| Compound | Space group | Method | Lowest q = 0 optical phonon frequency ν_opt (minus sign if imaginary) [cm-1] |
|---|---|---|---|
| ScZr2Au3Al3 | Amm2, No. 38 | PET-MAD-S 1.6 (machine-learned potential) | 81.08 |